We ran PBE0 on triclinic K$_{4}$H$_{4}$TeS$_{3}$ in #1 and found that its calculated bandgap energy is 2.79 eV. We ran HSE06 on orthorhombic Cu$_{2}$TeS in #36 and found that its calculated bandgap energy is 0.00 eV. When Ti3Se2S4 in C2/m (at 4 GPa) is calculated with rVV10, the calculated bandgap energy is 0.00 eV. We ran HSE06 on monoclinic LiAuO$_{2}$ in #12 and found that its calculated bandgap energy is 3.04 eV.